Relaxed structures from a DFT study of Co substituting for Mo at the coincidence interface of tetragonal MoSi2(110) with β-Si3N4(0001)

They can include metastable forms and reference structures, such as a clean host or a free molecule. Learned potentials proposed many of the starting structures, and made any amorphous part.

A periodic cell (CoMo17N32Si60), relaxed in r2SCAN with the first 23 atoms held:
110
Lattice="6.7653 3.9183 0 -6.7868 3.9183 0 -1.0811 -1.0037 25.6823" pbc="T T T"
Si 0.941 5.972 0.062
Si -1.413 4.756 0.24
Mo -3.772 3.502 0.374
Si 0.759 0.897 0.512
Mo 5.305 3.437 0.501
Si 3.086 4.744 0.546
Mo 0.748 3.453 0.586
N -0.237 2.461 22.421
N 4.633 2.502 22.407
N -4.623 2.764 22.398
Si 1.504 2.248 22.485
Si 3.913 4.116 22.478
Si 1.093 5.274 22.542
N 2.167 3.876 22.606
N -2.298 1.153 23.783
N 2.047 1.276 23.806
Si -4.085 3.576 23.821
Si -1.153 2.476 23.9
N -2.33 3.887 23.904
Si -1.728 5.633 23.895
N 0.05 5.395 23.954
Si -2.576 1.001 25.525
Si 1.743 1.267 25.553
Si -2.632 4.092 2.577
Si -0.373 0.168 2.661
Mo -2.621 1.494 2.75
Mo 1.903 1.471 2.746
Si -4.871 2.8 2.663
Si -0.369 2.785 2.717
Si 4.165 2.774 2.674
Si 1.901 4.089 2.71
Mo -0.364 5.398 2.729
Si 0.798 0.824 4.938
Si -1.472 4.746 4.93
Si 3.045 4.749 4.943
Si 0.762 6.038 4.942
Si -1.48 2.127 4.973
Si 3.041 2.124 4.962
Mo -3.733 3.438 4.973
Mo 0.778 3.433 4.988
Mo 5.296 3.432 4.98
Mo -2.587 1.464 7.223
Mo 1.923 1.478 7.226
Si -4.851 2.772 7.205
Si -0.324 2.784 7.234
Si 4.199 2.786 7.227
Si -2.605 4.077 7.231
Mo -0.336 5.386 7.227
Si -0.339 0.151 7.252
Si 1.905 4.075 7.264
Mo -3.717 3.44 9.426
Si 0.851 0.831 9.488
Si -1.442 2.123 9.49
Si 3.045 2.103 9.498
Mo 0.81 3.421 9.521
Mo 5.329 3.411 9.505
Si -1.429 4.724 9.505
Si 3.048 4.744 9.48
Si 0.785 6.038 9.586
Si -0.223 0.3 11.627
Mo -2.587 1.412 11.576
Co 2.034 1.376 11.567
Si -2.704 4.043 11.624
Si 1.947 4.087 11.806
Mo -0.39 5.444 11.77
Si 4.12 2.62 11.892
Si -4.826 2.941 12.182
Si -0.712 2.927 12.303
N 4.689 2.561 13.704
N 2.134 3.86 13.749
Si 1.513 2.141 13.761
Si 3.985 4.245 13.791
N -0.198 2.466 13.917
N -4.844 2.753 13.943
Si 0.949 5.23 13.921
N -2.403 3.868 15.084
Si -1.304 2.478 15.243
Si -4.159 3.649 15.229
Si -1.723 5.501 15.159
N -2.343 1.052 15.303
N 1.973 1.367 15.255
N 0.007 5.253 15.357
N 4.616 2.442 16.647
N 2.137 3.883 16.647
Si 1.435 2.254 16.677
N -0.329 2.429 16.696
N -4.656 2.829 16.699
Si 3.902 4.066 16.696
Si 1.076 5.303 16.734
N -2.348 0.989 18.137
N 1.92 1.392 18.125
Si -1.322 2.437 18.131
Si -4.139 3.689 18.123
N -2.374 3.871 18.096
Si -1.665 5.497 18.105
N 0.101 5.325 18.173
Si 1.443 2.253 19.578
N -0.324 2.426 19.567
N 4.653 2.444 19.556
N -4.64 2.839 19.565
N 2.153 3.878 19.603
Si 3.919 4.063 19.584
Si 1.1 5.307 19.615
N -2.337 1.011 21.008
N 1.95 1.387 21.01
Si -1.295 2.446 21.022
Si -4.119 3.682 20.998
Si -1.646 5.506 21.01
N -2.354 3.877 21.051
N 0.115 5.313 21.062

A periodic cell (CoMo17N32Si60), relaxed in r2SCAN with the first 23 atoms held:
110
Lattice="6.7653 3.9183 0 -6.7868 3.9183 0 -1.0811 -1.0037 25.6823" pbc="T T T"
Si 0.941 5.972 0.062
Si -1.413 4.756 0.24
Mo -3.772 3.502 0.374
Si 0.759 0.897 0.512
Mo 5.305 3.437 0.501
Si 3.086 4.744 0.546
Mo 0.748 3.453 0.586
N -0.237 2.461 22.421
N 4.633 2.502 22.407
N -4.623 2.764 22.398
Si 1.504 2.248 22.485
Si 3.913 4.116 22.478
Si 1.093 5.274 22.542
N 2.167 3.876 22.606
N -2.298 1.153 23.783
N 2.047 1.276 23.806
Si -4.085 3.576 23.821
Si -1.153 2.476 23.9
N -2.33 3.887 23.904
Si -1.728 5.633 23.895
N 0.05 5.395 23.954
Si -2.576 1.001 25.525
Si 1.743 1.267 25.553
Si -0.341 0.145 2.648
Si -2.602 4.073 2.564
Mo -2.587 1.475 2.731
Mo 1.936 1.452 2.725
Si 4.195 2.749 2.66
Si -4.84 2.779 2.652
Si -0.339 2.761 2.708
Si 1.934 4.067 2.698
Mo -0.332 5.379 2.71
Si 0.854 0.783 4.911
Si 3.096 2.083 4.934
Mo -3.677 3.398 4.946
Mo 5.352 3.393 4.949
Si -1.416 4.704 4.91
Si 3.101 4.707 4.923
Si 0.82 6 4.923
Si -1.424 2.088 4.951
Mo 0.835 3.393 4.962
Si -0.255 0.1 7.21
Mo -2.51 1.407 7.183
Mo 2.005 1.418 7.181
Si -4.766 2.721 7.193
Si -0.248 2.724 7.208
Si 4.263 2.721 7.182
Si -2.526 4.022 7.216
Si 1.984 4.019 7.229
Mo -0.258 5.33 7.187
Si 0.923 0.749 9.444
Mo 5.429 3.333 9.397
Mo -3.588 3.354 9.419
Si -1.35 2.038 9.455
Si 3.168 2.053 9.462
Mo 0.888 3.37 9.451
Si 3.154 4.644 9.456
Si -1.327 4.672 9.491
Si 0.89 5.962 9.515
Si -0.143 -0.081 11.56
Mo -2.525 1.294 11.567
Mo 2.034 1.374 11.575
Si -2.404 3.943 11.642
Co -0.202 5.377 11.56
Si 1.908 4.145 11.803
Si -0.367 2.333 12.192
Si -4.498 2.871 12.209
Si -2.264 6.354 12.202
N 1.976 3.976 13.752
Si 0.76 5.337 13.822
Si 1.46 2.229 13.879
N -0.28 2.493 13.931
N -4.901 2.762 13.924
Si 3.807 4.291 13.864
N 4.429 2.644 13.953
N -2.498 3.918 15.117
Si -1.399 2.535 15.249
Si -4.248 3.681 15.234
N -2.458 1.131 15.341
N 1.889 1.397 15.334
N -0.104 5.328 15.317
Si -1.849 5.557 15.261
Si 1.351 2.286 16.724
N -0.409 2.481 16.706
N 4.535 2.491 16.736
N -4.743 2.859 16.7
N 2.055 3.915 16.656
Si 3.821 4.117 16.73
Si 0.991 5.336 16.702
Si -1.384 2.474 18.148
Si -4.205 3.712 18.124
N -2.44 3.902 18.118
Si -1.722 5.525 18.147
N -2.409 1.027 18.167
N 1.852 1.411 18.15
N 0.045 5.341 18.171
Si 1.401 2.269 19.596
N -0.363 2.451 19.574
N 4.621 2.465 19.594
N -4.682 2.851 19.567
N 2.119 3.89 19.614
Si 3.883 4.081 19.604
Si 1.064 5.317 19.606
N -2.356 1.024 21.02
N 1.93 1.391 21.014
Si -1.314 2.457 21.033
Si -4.138 3.687 20.995
Si -1.658 5.509 21.02
N -2.374 3.884 21.061
N 0.1 5.314 21.068

A periodic cell (CoMo17N32Si60), relaxed in r2SCAN with the first 23 atoms held:
110
Lattice="6.7653 3.9183 0 -6.7868 3.9183 0 -1.0811 -1.0037 25.6823" pbc="T T T"
Si 0.941 5.972 0.062
Si -1.413 4.756 0.24
Mo -3.772 3.502 0.374
Si 0.759 0.897 0.512
Mo 5.305 3.437 0.501
Si 3.086 4.744 0.546
Mo 0.748 3.453 0.586
N -0.237 2.461 22.421
N 4.633 2.502 22.407
N -4.623 2.764 22.398
Si 1.504 2.248 22.485
Si 3.913 4.116 22.478
Si 1.093 5.274 22.542
N 2.167 3.876 22.606
N -2.298 1.153 23.783
N 2.047 1.276 23.806
Si -4.085 3.576 23.821
Si -1.153 2.476 23.9
N -2.33 3.887 23.904
Si -1.728 5.633 23.895
N 0.05 5.395 23.954
Si -2.576 1.001 25.525
Si 1.743 1.267 25.553
Si -2.627 4.074 2.576
Si -0.367 0.15 2.658
Mo 1.907 1.453 2.742
Si -4.866 2.781 2.662
Si -0.364 2.766 2.715
Si 4.17 2.755 2.667
Si 1.907 4.071 2.71
Mo -0.359 5.379 2.727
Mo -2.617 1.476 2.751
Si 0.807 0.791 4.926
Si -1.462 4.712 4.927
Si 3.054 4.715 4.944
Si 0.771 6.005 4.942
Si -1.471 2.095 4.977
Si 3.05 2.09 4.951
Mo -3.724 3.405 4.971
Mo 0.788 3.399 4.989
Mo 5.305 3.4 4.971
Si -0.326 0.107 7.229
Mo -2.574 1.417 7.228
Mo 1.943 1.425 7.213
Si -4.836 2.727 7.204
Si -0.306 2.741 7.24
Si 4.205 2.737 7.2
Si -2.591 4.027 7.241
Mo -0.328 5.345 7.222
Si 1.919 4.034 7.267
Si 0.837 0.754 9.433
Si 3.086 2.068 9.445
Si -1.454 2.048 9.507
Mo -3.682 3.346 9.457
Mo 0.818 3.396 9.502
Mo 5.325 3.367 9.467
Si -1.417 4.671 9.517
Si 3.094 4.689 9.539
Si 0.806 5.979 9.569
Mo 1.947 1.419 11.545
Si -0.334 0.22 11.559
Co -2.494 1.267 11.57
Si -2.59 3.873 11.657
Si 2.035 4.004 11.835
Mo -0.324 5.385 11.765
Si 4.167 2.481 11.914
Si -0.464 2.653 12.213
Si -5.008 3.004 12.248
N 4.74 2.63 13.679
Si 4.008 4.309 13.732
N 2.207 3.909 13.806
Si 1.538 2.185 13.853
Si 1.001 5.222 13.933
N -0.186 2.486 13.951
N -4.774 2.733 13.954
N -2.387 3.922 15.08
Si -1.696 5.552 15.15
Si -4.135 3.684 15.243
N -2.329 1.106 15.258
N 1.99 1.389 15.326
Si -1.289 2.535 15.25
N 0.029 5.284 15.35
N 4.639 2.49 16.633
Si 1.441 2.282 16.717
N -0.323 2.472 16.713
N -4.637 2.851 16.705
N 2.148 3.912 16.657
Si 3.912 4.11 16.668
Si 1.089 5.332 16.738
N -2.345 1.019 18.125
Si -1.319 2.469 18.139
Si -4.133 3.714 18.132
N -2.37 3.904 18.096
Si -1.658 5.53 18.097
N 1.922 1.413 18.152
N 0.106 5.353 18.17
Si 1.442 2.271 19.595
N -0.324 2.446 19.575
N 4.657 2.466 19.552
N -4.635 2.852 19.567
N 2.154 3.895 19.606
Si 3.92 4.084 19.575
Si 1.102 5.324 19.615
N -2.338 1.02 21.007
N 1.952 1.394 21.016
Si -1.297 2.455 21.026
Si -4.117 3.689 21.003
Si -1.646 5.517 21.005
N -2.355 3.888 21.051
N 0.116 5.322 21.06

A periodic cell (CoMo17N32Si60), relaxed in r2SCAN with the first 23 atoms held:
110
Lattice="6.7653 3.9183 0 -6.7868 3.9183 0 -1.0811 -1.0037 25.6823" pbc="T T T"
Si 0.941 5.972 0.062
Si -1.413 4.756 0.24
Mo -3.772 3.502 0.374
Si 0.759 0.897 0.512
Mo 5.305 3.437 0.501
Si 3.086 4.744 0.546
Mo 0.748 3.453 0.586
N -0.237 2.461 22.421
N 4.633 2.502 22.407
N -4.623 2.764 22.398
Si 1.504 2.248 22.485
Si 3.913 4.116 22.478
Si 1.093 5.274 22.542
N 2.167 3.876 22.606
N -2.298 1.153 23.783
N 2.047 1.276 23.806
Si -4.085 3.576 23.821
Si -1.153 2.476 23.9
N -2.33 3.887 23.904
Si -1.728 5.633 23.895
N 0.05 5.395 23.954
Si -2.576 1.001 25.525
Si 1.743 1.267 25.553
Si -2.611 4.079 2.549
Si -0.351 0.153 2.636
Si -4.852 2.785 2.628
Si 4.181 2.754 2.64
Mo -2.596 1.481 2.713
Mo 1.926 1.457 2.706
Si -0.352 2.764 2.69
Si 1.925 4.074 2.685
Mo -0.344 5.386 2.679
Si 0.831 0.796 4.881
Si -1.447 2.097 4.922
Si 3.074 2.097 4.901
Mo -3.697 3.408 4.909
Mo 0.812 3.404 4.932
Mo 5.33 3.403 4.917
Si -1.439 4.713 4.866
Si 3.082 4.719 4.892
Si 0.8 6.009 4.88
Mo 1.969 1.441 7.142
Si -4.8 2.738 7.129
Si 4.234 2.736 7.142
Mo -0.285 5.339 7.133
Si -0.285 0.113 7.167
Mo -2.544 1.42 7.152
Si -0.278 2.738 7.163
Si -2.556 4.041 7.158
Si 1.958 4.034 7.181
Co 0.835 3.36 9.169
Mo -3.625 3.374 9.323
Mo 5.393 3.382 9.334
Si 0.878 0.773 9.393
Si -1.377 2.067 9.429
Si 3.131 2.073 9.406
Si -1.37 4.672 9.392
Si 3.106 4.667 9.438
Si 0.869 5.984 9.397
Mo 1.969 1.468 11.502
Mo -0.135 5.259 11.511
Si -0.275 0.059 11.566
Mo -2.563 1.334 11.565
Si -2.526 3.958 11.563
Si 2.026 3.946 11.988
Si 4.466 2.453 12.213
Si -0.416 2.6 12.211
Si -4.711 2.98 12.251
Si 1.469 2.197 13.897
N 2.055 3.936 13.893
Si 3.851 4.279 13.919
Si 0.837 5.299 13.909
N -0.267 2.48 13.959
N 4.455 2.632 13.972
N -4.855 2.761 13.978
N -2.46 3.919 15.15
Si -1.364 2.538 15.286
Si -4.205 3.677 15.28
Si -1.805 5.555 15.28
N -2.413 1.131 15.377
N 1.907 1.378 15.353
N -0.062 5.318 15.379
Si 1.385 2.283 16.745
N -0.374 2.481 16.735
N -4.703 2.847 16.737
N 2.088 3.91 16.707
N 4.565 2.489 16.752
Si 3.85 4.112 16.758
Si 1.024 5.329 16.752
N -2.413 3.9 18.14
N -2.382 1.027 18.189
N 1.879 1.405 18.17
Si -1.358 2.473 18.168
Si -4.176 3.708 18.151
N 0.065 5.341 18.204
Si -1.699 5.523 18.163
Si 1.419 2.269 19.609
N -0.343 2.45 19.591
N 4.632 2.465 19.605
N -4.663 2.846 19.586
N 2.134 3.889 19.635
Si 3.897 4.08 19.616
Si 1.081 5.316 19.629
N -2.347 1.026 21.029
N 1.941 1.39 21.023
Si -1.308 2.457 21.038
Si -4.128 3.688 21.006
Si -1.652 5.507 21.026
N -2.366 3.884 21.071
N 0.104 5.314 21.078

A periodic cell (CoMo17N32Si60), relaxed in r2SCAN with the first 23 atoms held:
110
Lattice="6.7653 3.9183 0 -6.7868 3.9183 0 -1.0811 -1.0037 25.6823" pbc="T T T"
Si 0.941 5.972 0.062
Si -1.413 4.756 0.24
Mo -3.772 3.502 0.374
Si 0.759 0.897 0.512
Mo 5.305 3.437 0.501
Si 3.086 4.744 0.546
Mo 0.748 3.453 0.586
N -0.237 2.461 22.421
N 4.633 2.502 22.407
N -4.623 2.764 22.398
Si 1.504 2.248 22.485
Si 3.913 4.116 22.478
Si 1.093 5.274 22.542
N 2.167 3.876 22.606
N -2.298 1.153 23.783
N 2.047 1.276 23.806
Si -4.085 3.576 23.821
Si -1.153 2.476 23.9
N -2.33 3.887 23.904
Si -1.728 5.633 23.895
N 0.05 5.395 23.954
Si -2.576 1.001 25.525
Si 1.743 1.267 25.553
Si -0.36 0.162 2.641
Si -4.857 2.794 2.637
Si 4.175 2.765 2.645
Si -2.618 4.087 2.557
Mo -2.606 1.49 2.723
Mo 1.917 1.467 2.717
Si -0.359 2.775 2.692
Si 1.915 4.084 2.69
Mo -0.349 5.392 2.698
Si 0.822 0.811 4.889
Si -1.46 2.118 4.93
Si 3.063 2.111 4.909
Mo -3.71 3.426 4.933
Mo 0.802 3.419 4.95
Mo 5.318 3.424 4.936
Si -1.448 4.736 4.881
Si 3.067 4.739 4.899
Si 0.785 6.029 4.899
Si 4.216 2.768 7.147
Si -0.308 0.141 7.177
Mo 1.971 1.438 7.17
Mo -2.571 1.472 7.184
Si -4.811 2.766 7.166
Si -0.292 2.761 7.178
Si -2.573 4.061 7.163
Si 1.94 4.061 7.189
Mo -0.306 5.375 7.164
Co -3.629 3.436 9.242
Si 0.831 0.794 9.4
Si -1.431 2.085 9.44
Si 3.103 2.117 9.409
Mo 0.835 3.409 9.36
Mo 5.373 3.397 9.351
Si -1.393 4.72 9.404
Si 3.087 4.687 9.436
Si 0.875 6.023 9.461
Mo 1.99 1.352 11.5
Si -2.585 3.964 11.479
Si -0.439 0.18 11.569
Mo -2.673 1.442 11.563
Mo -0.222 5.337 11.568
Si 1.985 3.838 11.854
Si 4.322 2.373 12.199
Si -0.468 2.713 12.187
Si -5.143 3.033 12.34
N 2.053 3.876 13.818
Si 1.462 2.134 13.851
N -0.265 2.454 13.93
Si 3.85 4.244 13.895
Si 0.85 5.212 13.909
N 4.441 2.603 13.955
N -4.797 2.67 13.992
N -2.446 3.893 15.139
N 1.899 1.335 15.327
Si -1.353 2.508 15.265
Si -4.184 3.643 15.279
Si -1.796 5.531 15.264
N -2.409 1.101 15.351
N -0.053 5.29 15.373
Si 1.389 2.253 16.722
N -0.37 2.452 16.719
N 4.575 2.467 16.737
N -4.687 2.822 16.737
N 2.094 3.884 16.677
Si 3.858 4.088 16.741
Si 1.033 5.308 16.747
Si -4.169 3.692 18.149
N -2.406 3.884 18.13
N -2.379 1.009 18.172
N 1.885 1.39 18.158
Si -1.352 2.454 18.155
N 0.073 5.325 18.198
Si -1.691 5.507 18.156
Si 1.423 2.258 19.599
N -0.341 2.437 19.581
N 4.637 2.454 19.595
N -4.659 2.838 19.585
N 2.138 3.879 19.623
Si 3.901 4.07 19.608
Si 1.085 5.307 19.627
N -2.346 1.019 21.021
N 1.942 1.387 21.02
Si -1.305 2.452 21.033
Si -4.126 3.684 21.006
Si -1.651 5.504 21.025
N -2.363 3.88 21.065
N 0.107 5.309 21.075

A periodic cell (CoMo17N32Si60, net moment 0.1 μB), relaxed in r2SCAN with the first 23 atoms held:
110
Lattice="6.7653 3.9183 0 -6.7868 3.9183 0 -1.0811 -1.0037 25.6823" pbc="T T T"
Si 0.941 5.972 0.062
Si -1.413 4.756 0.24
Mo -3.772 3.502 0.374
Si 0.759 0.897 0.512
Mo 5.305 3.437 0.501
Si 3.086 4.744 0.546
Mo 0.748 3.453 0.586
N -0.237 2.461 22.421
N 4.633 2.502 22.407
N -4.623 2.764 22.398
Si 1.504 2.248 22.485
Si 3.913 4.116 22.478
Si 1.093 5.274 22.542
N 2.167 3.876 22.606
N -2.298 1.153 23.783
N 2.047 1.276 23.806
Si -4.085 3.576 23.821
Si -1.153 2.476 23.9
N -2.33 3.887 23.904
Si -1.728 5.633 23.895
N 0.05 5.395 23.954
Si -2.576 1.001 25.525
Si 1.743 1.267 25.553
Si -0.364 0.164 2.646
Si -4.862 2.795 2.642
Si -2.622 4.088 2.562
Mo -2.611 1.492 2.728
Mo 1.914 1.467 2.724
Si -0.362 2.778 2.697
Si 4.173 2.768 2.653
Si 1.911 4.086 2.694
Mo -0.353 5.393 2.703
Si 0.817 0.816 4.901
Si -1.464 2.119 4.936
Si 3.057 2.116 4.923
Mo -3.716 3.429 4.942
Mo 5.311 3.423 4.946
Si -1.458 4.739 4.894
Si 3.062 4.739 4.907
Si 0.777 6.034 4.907
Mo 0.793 3.426 4.956
Si -0.321 0.143 7.182
Mo -2.56 1.441 7.18
Mo 1.95 1.46 7.175
Si -4.829 2.759 7.17
Si -0.304 2.777 7.186
Si 4.215 2.773 7.184
Si -2.578 4.067 7.189
Si 1.927 4.069 7.201
Mo -0.327 5.397 7.194
Co 5.376 3.414 9.273
Si 0.844 0.797 9.381
Si -1.425 2.104 9.434
Si 3.118 2.114 9.441
Mo -3.671 3.418 9.357
Mo 0.834 3.411 9.385
Si 3.056 4.718 9.422
Si -1.404 4.708 9.464
Si 0.815 6.009 9.534
Si -0.291 0.128 11.508
Mo -2.562 1.306 11.509
Mo 1.94 1.401 11.507
Si -2.586 3.914 11.614
Mo -0.351 5.439 11.685
Si 1.966 3.959 11.861
Si 4.12 2.481 12.078
Si -0.443 2.566 12.211
Si -4.744 2.895 12.236
N 4.65 2.577 13.807
N 2.132 3.884 13.828
Si 3.959 4.265 13.829
Si 1.498 2.156 13.857
Si 0.937 5.22 13.941
N -0.228 2.473 13.955
N -4.836 2.718 13.984
N -2.433 3.882 15.123
Si -1.749 5.506 15.219
N -2.36 1.077 15.33
N 1.951 1.363 15.331
Si -1.33 2.506 15.27
Si -4.182 3.651 15.265
N -0.016 5.251 15.374
Si 1.414 2.259 16.725
N -0.348 2.45 16.724
N 4.603 2.457 16.691
N -4.677 2.827 16.729
N 2.122 3.886 16.683
Si 3.885 4.08 16.72
Si 1.058 5.303 16.753
Si -4.156 3.692 18.145
N -2.392 3.88 18.121
Si -1.679 5.504 18.134
N -2.361 1.001 18.159
N 1.902 1.392 18.16
Si -1.337 2.45 18.153
N 0.085 5.325 18.193
Si 1.432 2.258 19.599
N -0.333 2.435 19.582
N 4.644 2.451 19.578
N -4.65 2.838 19.581
N 2.144 3.88 19.622
Si 3.909 4.069 19.598
Si 1.092 5.308 19.627
N -2.342 1.016 21.017
N 1.947 1.387 21.021
Si -1.302 2.45 21.031
Si -4.122 3.684 21.005
Si -1.65 5.506 21.018
N -2.36 3.879 21.062
N 0.109 5.311 21.072

A slab (CoMo17N32Si60), relaxed in r2SCAN with the first 23 atoms held:
110
Lattice="6.7653 3.9183 0 -6.7868 3.9183 0 0 0 36.77" pbc="T T F"
N -0.237 2.461 15.292
N -4.623 2.764 15.269
Si 3.913 4.116 15.349
N -2.154 6.42 15.278
Si 1.504 2.248 15.356
Si 1.093 5.274 15.412
N 2.167 3.876 15.477
N 2.047 1.276 16.677
Si -4.085 3.576 16.692
N 4.467 5.071 16.654
Si -1.153 2.476 16.771
N -2.33 3.887 16.775
N 0.05 5.395 16.824
Si -1.728 5.633 16.766
Si 1.743 1.267 18.424
Si 4.189 4.919 18.395
Si -0.14 4.968 18.615
Si -2.494 3.752 18.793
Mo 1.912 6.416 18.927
Mo -0.333 2.449 19.139
Si 2.005 3.74 19.099
Si 6.443 3.812 19.066
Mo -2.563 6.351 19.054
N 2.17 3.866 6.498
N -0.301 2.463 6.699
N -4.59 2.794 6.699
N -2.158 6.349 6.703
Si 1.283 2.416 6.935
Si 3.869 3.822 6.936
Si 1.355 5.357 6.942
Si -1.312 2.446 8.045
Si -4.103 3.681 8.044
Si -1.637 5.48 8.048
N 1.977 1.416 8.137
N -2.351 3.869 8.073
N 4.38 4.926 8.137
N 0.144 5.256 8.146
N 2.169 3.866 9.543
Si 1.425 2.24 9.604
N -0.336 2.395 9.563
N -4.632 2.861 9.563
Si 3.951 4.034 9.604
Si 1.131 5.324 9.614
N -2.079 6.354 9.565
N 1.941 1.386 11.025
Si -1.308 2.441 11.001
Si -4.11 3.687 10.997
N -2.351 3.871 11.017
N 4.429 4.911 11.022
N 0.136 5.308 11.04
Si -1.631 5.487 11.003
N -0.31 2.424 12.444
N -4.624 2.833 12.44
N -2.108 6.364 12.444
Si 1.454 2.251 12.467
N 2.172 3.87 12.489
Si 3.936 4.058 12.466
Si 1.123 5.301 12.49
N 1.959 1.383 13.893
Si -1.289 2.448 13.892
Si -4.109 3.679 13.871
N -2.347 3.877 13.938
N 4.434 4.932 13.885
N 0.125 5.308 13.932
Si -1.637 5.503 13.889
Si -3.727 3.094 21.124
Si 5.297 3.089 21.206
Si -3.718 5.695 21.209
Si 0.799 5.722 21.201
Mo 0.808 0.473 21.29
Si -1.467 1.788 21.254
Si 0.805 3.095 21.255
Mo -1.461 4.401 21.271
Mo 3.049 4.415 21.295
Si 1.932 1.133 23.494
Mo -0.329 2.443 23.525
Mo 4.188 2.443 23.52
Si -2.578 3.755 23.454
Si 1.941 3.759 23.473
Si 6.458 3.753 23.466
Si -0.344 5.047 23.478
Si 4.177 5.054 23.51
Mo 1.927 6.361 23.511
Si -3.72 3.095 25.745
Si 0.8 5.712 25.747
Mo 0.81 0.484 25.756
Si -1.447 1.792 25.759
Si 3.078 1.796 25.752
Si 0.8 3.094 25.759
Si 5.31 3.088 25.751
Mo -1.461 4.407 25.767
Mo 3.06 4.396 25.772
Si 1.929 1.13 27.999
Mo -0.324 2.439 27.994
Si -2.567 3.748 28.05
Si 6.455 3.752 28
Si -0.343 5.036 28.049
Mo 1.921 6.362 27.99
Mo 4.192 2.441 28.054
Si 1.94 3.766 28.055
Si 4.164 5.053 28.051
Co 0.809 0.482 29.883
Mo -1.447 4.375 30.207
Mo 3.043 4.426 30.208
Si -1.345 1.743 30.279
Si 3.06 1.786 30.311
Si 0.785 2.974 30.282
Si -3.825 3.139 30.278
Si 5.322 3.095 30.312
Si 0.811 5.826 30.277

A slab (CoMo17N32Si60, net moment 1 μB), relaxed in r2SCAN with the first 23 atoms held:
110
Lattice="6.7653 3.9183 0 -6.7868 3.9183 0 0 0 36.77" pbc="T T F"
N -0.237 2.461 15.292
N -4.623 2.764 15.269
Si 3.913 4.116 15.349
N -2.154 6.42 15.278
Si 1.504 2.248 15.356
Si 1.093 5.274 15.412
N 2.167 3.876 15.477
N 2.047 1.276 16.677
Si -4.085 3.576 16.692
N 4.467 5.071 16.654
Si -1.153 2.476 16.771
N -2.33 3.887 16.775
N 0.05 5.395 16.824
Si -1.728 5.633 16.766
Si 1.743 1.267 18.424
Si 4.189 4.919 18.395
Si -0.14 4.968 18.615
Si -2.494 3.752 18.793
Mo 1.912 6.416 18.927
Mo -0.333 2.449 19.139
Si 2.005 3.74 19.099
Si 6.443 3.812 19.066
Mo -2.563 6.351 19.054
Co -0.089 7.21 6.268
N 2.184 3.9 6.528
N -0.253 2.269 6.717
N -4.943 2.965 6.739
Si 4.016 4.065 6.689
Si 1.174 5.335 6.818
N -1.845 6.556 6.753
Si 1.33 2.476 6.99
Si -1.306 2.43 8.049
N -2.368 3.874 7.972
Si -4.136 3.715 8.06
Si -1.614 5.478 8.079
N 2.067 1.479 8.165
N 4.338 4.985 8.151
N 0.132 5.136 8.207
N -4.644 2.866 9.549
Si 1.446 2.262 9.631
N -0.323 2.394 9.562
N 2.177 3.87 9.582
Si 3.943 4.051 9.571
Si 1.135 5.3 9.622
N -2.085 6.358 9.555
N 1.943 1.382 11.036
Si -1.306 2.433 10.998
Si -4.11 3.684 10.995
N -2.349 3.87 10.987
N 4.434 4.906 11.014
N 0.137 5.314 11.05
Si -1.628 5.492 11.001
N -0.31 2.424 12.443
N -4.619 2.831 12.437
N -2.112 6.362 12.441
Si 1.454 2.251 12.475
N 2.171 3.87 12.497
Si 3.936 4.059 12.459
Si 1.123 5.3 12.495
N 1.958 1.38 13.896
Si -1.289 2.446 13.892
Si -4.108 3.678 13.872
N -2.346 3.877 13.931
N 4.436 4.93 13.882
N 0.124 5.31 13.935
Si -1.637 5.504 13.888
Si -3.727 3.095 21.122
Si 3.069 1.778 21.209
Si 5.295 3.09 21.207
Si 0.799 5.724 21.198
Mo 0.807 0.475 21.292
Si -1.467 1.788 21.251
Si 0.805 3.095 21.253
Mo -1.462 4.404 21.27
Mo 3.049 4.415 21.295
Si -2.578 3.757 23.449
Si 1.932 1.135 23.497
Mo -0.329 2.446 23.523
Mo 4.189 2.445 23.532
Si 1.942 3.761 23.468
Si 6.459 3.756 23.469
Si -0.344 5.05 23.472
Si 4.177 5.055 23.504
Mo 1.928 6.362 23.509
Si -1.439 1.79 25.745
Si -3.724 3.103 25.73
Si 0.804 3.089 25.744
Si 0.799 5.723 25.732
Mo 0.811 0.487 25.759
Si 3.073 1.795 25.773
Si 5.318 3.095 25.773
Mo -1.454 4.4 25.771
Mo 3.056 4.409 25.776
Mo -0.313 2.429 28.003
Si -2.566 3.758 28.019
Si 1.946 3.766 28.024
Si -0.345 5.043 28.018
Si 4.167 5.051 28.02
Mo 1.915 6.38 27.999
Si 1.909 1.121 28.062
Mo 4.195 2.445 28.051
Si 6.48 3.769 28.068
Si -1.466 1.823 30.213
Si -3.7 3.07 30.211
Si 0.785 3.125 30.219
Mo -1.429 4.352 30.184
Mo 3.03 4.458 30.185
Si 0.815 5.686 30.213
Si 3.133 1.833 30.328
Si 5.255 3.058 30.33
